Calculated properties

compound, system, theory, remark, result
AlN(10-10) passivated with one NH₂ group on every outermost Al and one H atom on every outermost N, "band of the Al-N stretch of NH2 bonded to Al (2 modes per cell) at the reacting site after the step N-H* + Hf(NMe2)4 → N-Hf(NMe2)3* + HNMe2, cell area 0.9 nm²", r2SCAN+rVV10, not checked against measurements; noisy force constants; the product may have lower forms, IR intensity per cell from the dynamic dipole normal to the surface 25 km/mol
bare Ir(111), "band of the bend of CH bonded to two C and Ru (mixed with the C-C stretch of CH bonded to two C and Ru; the 3rd highest in wavenumber of 6 such; 2 modes per cell) at the reacting site after the step RuCp2 → Ru(C5H5)* + C5H5*, 1.0 nm² cell", GGA-PBEsol, not checked against measurements; the product may have lower forms, IR intensity per cell from the dynamic dipole normal to the surface 0.7 km/mol
hydroxylated (-111)-oriented monoclinic HfO₂ surface with 2.3 × 10¹⁴ terminal and 2.3 × 10¹⁴ bridging OH per cm², "band of the skeletal bend at C bonded to C and three F (mixed with the antisymmetric C-F stretch of CF bonded to C and two F; skeletal bend at C bonded to C and two O; the 2nd highest in wavenumber of 4 such; one mode per cell) at the reacting site after the step OH* + CF3COOH → O2CCF3* + H2O, cell area 1.3 nm²", GGA-PBEsol, not checked against measurements; the product may have lower forms, IR intensity per cell from the dynamic dipole normal to the surface 0.5 km/mol
β-Si3N4(0001) with 6.0 NH2 and 6.0 NH per nm², "band of the Si-N stretch of NH2 bonded to Si (3 modes per cell) at the reacting site before the step N-H* + Ru(EtCp)(dmpd) → N-Ru(EtCp)* + Hdmpd (dmpd = 2,4-dimethylpentadienyl), 1.5 nm² cell", rev-vdW-DF2, not checked against measurements, IR intensity per cell from the dynamic dipole normal to the surface 61 km/mol
α-cristobalite SiO2(101) with 4.9 single silanols per nm², "band of the rock of CH3 bonded to N (mixed with the antisymmetric N-C stretch of CH3 bonded to N; the 3rd highest in wavenumber of 3 such; 6 modes per cell) at the reacting site after the step La-O-H* + Hf(NMe2)4 → La-O-Hf(NMe2)3* + HNMe2 (earlier: LaCp3 binds at O-H and loses Cp as CpH, then H2O replaces the grafted group's Cp with OH, releasing CpH (twice)), 1.6 nm² cell", GGA-PBEsol, "not checked against measurements; another conformer than in r2SCAN+rVV10; other bonds also changed, which the equation doesn't show; the product may have lower forms; rough, from few k-points", total in-plane IR intensity per cell (both components added) 130 km/mol
Ge(100)-(2×1) surface made up of H–Ge–Ge–SH dimers with all SH groups on one side of the row, "band of the antisymmetric C-H stretch of CH3 bonded to N (the higher in wavenumber of 2 such; 3 modes per cell) at the reacting site after the step S-H* + Hf(NMe2)4 → S-Hf(NMe2)3* + HNMe2, cell area 1.3 nm²", rev-vdW-DF2, not checked against measurements; the product may have lower forms, IR intensity per cell from the dynamic dipole normal to the surface 3.7 km/mol
Si(001)-(2×1):H surface (termination intact outside the sites involved), "band of the antisymmetric Si-H stretch of SiH3 bonded to Si (mixed with the antisymmetric Si-H stretch of SiH3 bonded to C; one mode per cell) at the reacting site after the step Si2H6(g) → SiH3* + SiH3* (at the two atoms of one dimer (bare Si and bare C)), cell area 2.4 nm²", GGA-PBEsol, "not checked against measurements; the product may have lower forms; rough, from few k-points", total in-plane IR intensity per cell (both components added) 63 km/mol
clean (0001) surface of ruthenium, "band of the bend of CH bonded to two C and Co (the 5th highest in wavenumber of 6 such; 2 modes per cell) at the reacting site after the step CoCp(CO)2 → Co(C5H5)(CO)* + CO*, cell area 1.0 nm²", r2SCAN+rVV10, not checked against measurements; the product may have lower forms, IR intensity per cell from the dynamic dipole normal to the surface 0.4 km/mol
amorphous InGaZnO₄ surface with 6.9 OH groups per nm², "band of the bend of OH bonded to Ga (the higher in wavenumber of 2 such; one mode per cell) at the reacting site before the step O-H* + Si(OEt)4 → O-Si(OEt)3* + EtOH, cell area 1.2 nm²", GGA-PBEsol, "not checked against measurements; one small patch, and a learned potential made the glass; rough, from few k-points", total in-plane IR intensity per cell (both components added) 93 km/mol
"TiN(111), with a full layer of O in the places of the next N, and H on one O in three", "band of the symmetric Ti-O stretch of OH bonded to three Ti (mixed with the symmetric Ti-O stretch of O bonded to three Ti; the lower in wavenumber of 2 such; one mode per cell), 0.9 nm² cell", GGA-PBEsol, not checked against measurements; an idealized termination, IR intensity per cell from the dynamic dipole normal to the surface 0.6 km/mol
"zinc-blende ZnS(110), with one H2S for each top Zn, a third of them split into SH and H", "band of the symmetric Hf-Cl stretch of Cl bonded to Hf (mixed with the Zn-S stretch of SH bonded to Hf and Zn; one mode per cell) at the reacting site after the step S-H* + HfCl4 → S-HfCl3* + HCl, 1.2 nm² cell", rev-vdW-DF2, not checked against measurements; the product may have lower forms, IR intensity per cell from the dynamic dipole normal to the surface 5.2 km/mol
clean hexagonal La₂O₃(0001), "band of the torsion of CH3 bonded to N (mixed with the skeletal bend at N bonded to two C and two La; one mode per cell) at the reacting site after the step SiMe3(NMe2) → SiMe3* + NMe2*, cell area 1.2 nm²", r2SCAN+rVV10, "not checked against measurements; the product may have lower forms; less sure, as it couples to atoms that were held", IR intensity per cell from the dynamic dipole normal to the surface 0.9 km/mol
clean (110) surface of molybdenum, "band of the C-H stretch of CH bonded to two C and Mo (the higher in wavenumber of 2 such; 2 modes per cell) at the reacting site after the step aniline → NHPh* + H* (aniline dissociates at a bond to H), cell area 1.1 nm²", GGA-PBEsol, not checked against measurements; the product may have lower forms, IR intensity per cell from the dynamic dipole normal to the surface 0.2 km/mol
clean Si₀.₂₅Ge₀.₇₅(001) with the 2×1 reconstruction, "band of the bend of SiH bonded to two Ge and Si (2 modes per cell) at the reacting site after the step SiH3CH3(g) → SiH2CH3* + H* (at the two atoms of one dimer (bare Si and bare Si)), cell area 2.5 nm²", rev-vdW-DF2, not checked against measurements; the product may have lower forms, IR intensity per cell from the dynamic dipole normal to the surface 0.2 km/mol